DFT results

S replacing W at the (112)[1-10] STGB in C11b WSi2, one solute atom per 0.82 nm² by RPBE (remark: not checked against measurements; the solute relaxes over 1 Å off that site) → segregation energy at the most stable site, relative to a substitutional site in bulk WSi2 (negative = favorable segregation) -1.90 eV